DFT results

Task: estimate the r2SCAN+rVV10//rev-vdW-DF2 result for SiF₃N(CH₃)₂(ads) → N(CH₃)₂(ads) + SiF₃(ads) on C54-phase TiSi₂(111) with Si termination (remark: not checked against measurements).
Answer: surface reaction energy ΔE, each adsorbate in its own cell -0.26 eV

Task: estimate the LAK on r2SCAN geometries result for an O atom (bonded to 4 In; 3.17 Å from the defect) at an O vacancy (charge +2; the missing O was bonded to 2 In, 1 Ga and 1 Zn; nearest metals Zn at 2.1 Å, In at 2.5 Å, In at 2.5 Å, Ga at 2.7 Å and In at 3.5 Å) in amorphous In-Ga-Zn oxide (In:Ga:Zn = 3:1:1) (remark: such values missed their lab check; a learned potential made the glass; includes a lasting rearrangement of the glass).
Answer: ¹⁷O quadrupolar coupling constant C_Q -2.12 MHz

Task: estimate the RPBE//r2SCAN+rVV10 result for the reconstructed hydroxylated (0001) surface of hexagonal La₂O₃ with 2.5 of its OH groups per nm² replaced by chlorine (lateral cell area of 1.20 nm²).
Answer: modification-induced vacuum level shift, measured against the potential deep inside the slab 1.23 eV

Q: What does PBEsol ΔSCF on r2SCAN+rVV10 geometries give for a Cl atom (bonded to Si of the surface; one of 2 alike) of reacted HfCl4 (split into Cl2Hf (on Si) and 2 × Cl (on Si)) on bare Si(100), with buckled dimers (p(2×2)) (coverage 0.85 per nm²) (remark: not checked against measurements; other products may be lower)?
A: The Cl 2p3/2 core-level shift (CLS) from the line of Cl bound to Hf in gas-phase HfCl₄ is -2.28 eV.

Q: What does HSE06 on r2SCAN geometries give for an O atom (neighbours Ga at 1.84 Å (which has 4 O), Zn at 1.92 Å (4 O), Zn at 1.98 Å (4 O); 2.78 Å from the defect) at interstitial H (charge -1; as H on metal; nearest metals Zn at 1.6 Å, Ga at 2.6 Å, Ga at 2.7 Å, Ga at 3.1 Å and Ga at 3.1 Å) in a-In–Ga–Zn–O with cation ratio In:Ga:Zn = 2:3:1 (remark: such values missed their lab check; a learned potential made the glass; usually not the lowest form at this charge)?
A: The ¹⁷O quadrupolar coupling constant C_Q is 5.17 MHz and the asymmetry parameter of the nuclear quadrupole interaction is 0.15.

Task: estimate the PBEsol on r2SCAN+rVV10 geometries result for anatase TiO₂:Sc (2 Sc replacing Ti, 1 O vacancy, 16-formula-unit cell) (stress-free Pm cell, most stable ordering found, in the frame of the ideal anatase cell with a ≤ b) (remark: not checked against measurements).
Answer: mean Born dynamical charge of scandium in the a direction 4.63 e, mean Born effective charge Z*bb of Sc 3.90 e, mean Z*cc(Sc) 4.35 e, mean Born dynamical charge of titanium in the a direction 6.34 e, mean Born effective charge Z*bb of Ti 5.99 e and mean Z*cc(Ti) 5.46 e

Q: What does transition-state theory with Eckart tunneling on ωB97M-V//ωB97X-D3(BJ) give for the gas-phase ligand exchange SiH3N(CH3)2 + Al(CH3)3 → SiH3CH3 + Al(N(CH3)2)(CH3)2 (remark: not checked against measurements; overstated, as the saddle lies below the reactants)?
A: The log10(k∞/k_coll) at 100 °C is -8.6, the log10(k∞/k_coll) at 200 °C is -8.3, the log10(k∞/k_coll) at 300 °C is -8.0 and the log10(k∞/k_coll) at 400 °C is -7.8.

Q: What does r2SCAN+rVV10 with PBEsol's Born charges and ε∞ give for a SrTiO₃–SrHfO₃ perovskite superlattice with (110) orientation (1 and 1 cation planes in turn, stress-free, space group P21, pseudocubic axes a ≤ b, single domain at 0 K and fixed strain) (remark: this method missed its lab check; the cell is polar, so this may be a frozen ferroelectric's response; omits the quantum motion that keeps real SrTiO3 non-polar)?
A: The ⟨εs⟩ is 38.4, the out-of-plane εs is 50.7, the total (electronic + ionic) dielectric constant along a is 45.8, the static permittivity in the b direction is 43.9 and the c-axis static dielectric constant is 25.4.

Q: What does HSE06 on r2SCAN geometries give for an O atom (bonded to 1 Ga and 2 Zn; 3.91 Å from the defect) at an O vacancy (charge +2; the missing O was bonded to 2 In and 1 Zn; nearest metals Zn at 2.4 Å, Zn at 2.8 Å, In at 2.9 Å, Ga at 3.9 Å and Zn at 4.0 Å) in a-InGaZnO₄ (low density, 4.75 g/cc) (remark: such values missed their lab check; a learned potential made the glass; includes a lasting rearrangement of the glass)?
A: The ¹⁷O quadrupolar coupling constant C_Q is 4.20 MHz.

Q: What does r2SCAN + T-matrix and Boltzmann transport give for a Li interstitial defect in zinc-blende BP (q = +1, defect density 1×10²⁰ cm⁻³, without phonon-carrier scattering) (remark: this method missed its lab check on dopants that give free carriers)?
A: The mean defect scattering rate of 1.5 THz phonons is 0.0077 ns⁻¹, the mean defect scattering rate of 2 THz phonons is 0.025 ns⁻¹, the mean defect scattering rate of 3 THz phonons is 0.13 ns⁻¹, the mean defect scattering rate of 4 THz phonons is 0.46 ns⁻¹, the mean defect scattering rate of 6 THz phonons is 3.7 ns⁻¹ and the mean defect scattering rate of 8 THz phonons is 27 ns⁻¹.

Q: What does ωB97M-V/C-PCM//B3LYP-D4 give for the aqueous reaction H2SO4 + Si(OH)3(OSiF3) → SiF3(OS(O)2(OH)) + Si(OH)4 (undissociated molecules at 1 mol/L in pure water, no explicit solvent) (remark: checked against only a few measurements)?
A: The reaction free energy at 25 °C is 48.7 kJ/mol.

Q: What does r2SCAN+rVV10 give for the ligand transfer F* + BCl3 → Cl* + BFCl2, which hands Cl to a top Hf atom (originally bonded to 5 F and 3 O) on F-covered monoclinic HfO₂(1̄11), 18.3 F atoms/nm² (lateral cell area of 1.31 nm²) (remark: not checked against measurements; a surface atom is also pulled from its site; the starting site has a lower form; the surface is metastable, as it has a lower form)?
A: The energy change from the separated reactants to the products as adsorbed, desorption not included is -0.10 eV.